First-principles data

According to BLYP, a (001)-oriented slab of CoNi₂Al₂ (thickness: approx. 7 Å, indexing: ordered cell) has a calculated bandgap of 0.00 eV. At the r2SCAN level, substitutional rhenium (Re_Ir) in fcc iridium in Fm-3m (dopant: Re, 3.7%) (remark: doubtful) shows a density of states within about 0.4 eV of the Fermi energy of 0.766 states/eV per atom. According to PBEsol, ruthenium at the iron position (Ru_Fe) in FeCoNi₄ in P3m1 (dopant: Ru, 11.1%) has a density of states within about 0.4 eV of the Fermi energy of 1.376 states/eV per atom, a DOS spin polarization near E_F of -50.24 %, a total magnetic moment per cell of 55.78 μB and a max. atomic spin moment m_s of 2.283 μB. At the rSCAN level, a neutral lanthanum-site vacancy (V_La) in LaAg₄Sn in F-43m (24-site supercell, all Δμ = 0 relative to the elemental phases) (remark: doubtful: it includes the strain energy of another functional's geometry) shows a formation enthalpy of 1.64 eV. According to r2SCAN, BaCa₂Mg₉ in R-3m has a density of states within about 0.4 eV of the Fermi energy of 0.585 states/eV per atom. According to r2SCAN+D3(BJ)-ATM, a neutral potassium-site vacancy (V_K) in K₂Na₃AuO₄ in C2/m (simulation box of 30 atoms) has a calculated largest eigenvalue gap in the neighborhood of the Fermi level of 2.282 eV and a calculated highest occupied to lowest unoccupied eigenvalue gap of 0.000 eV. At the PBEsol level, Zr6RuIn in R-3 shows a lowest optical-branch frequency at the BZ center (negative for an imaginary mode) of 91.92 cm^-1. At the r2SCAN level, a neutral platinum-on-gallium antisite (Pt_Ga) in Pt₄GaSn in P4/mmm (24-site supercell, all Δμ = 0 relative to the elemental phases) shows a formation enthalpy of 2.97 eV. At the PBEsol level, a neutral nickel-site vacancy (V_Ni) (site 2 of 2) in Ni₄Zn₃Ga in Pmma (32-site supercell, all Δμ = 0 relative to the elemental phases) shows a formation enthalpy of 0.93 eV. According to HSE06, a neutral As vacancy (site 3 of 5) in Ga8P3As5 in R3m (48-atom cell) has a calculated highest occupied to lowest unoccupied eigenvalue gap of 0.000 eV and a calculated largest eigenvalue gap in the neighborhood of the Fermi level of 0.209 eV. According to PBEsol, the (100) face of Al₄PAs₂Sb in I-42m (t_film = 14.4 Å) has an E_vac − E_VBM of 5.02 eV. At the HSE06 level, the (001) face of Ag₃Sn₄ in C2/m (t_film = 11.1 Å) (remark: doubtful: it includes the strain energy of another functional's geometry) shows a surface formation energy of 0.58 J m⁻². According to PBEsol, a neutral aluminum-site vacancy (V_Al) (next to 10 Al) in LaRhAl₁₁ in P-1 (26-site supercell, all Δμ = 0 relative to the elemental phases) has a formation enthalpy of 0.24 eV. According to r2SCAN, Co5GeSi4 in P4/m has a lattice parameter a of 6.416 Å, a unit cell dimension c of 2.614 Å, a density of 7.401 g/cm³, an average nearest-neighbour interatomic distance of 2.355 Å and a shortest interatomic contact of 2.319 Å. At the PBEsol level, Sr4Pt2Pd in R-3m shows a B_0 of 46 GPa. At the HSE06 level, a neutral Li interstitial in RbMnI3 in P-1 (30-atom cell, from the pure elements) (remark: doubtful: it includes the strain energy of another functional's geometry) shows a formation enthalpy of 0.48 eV.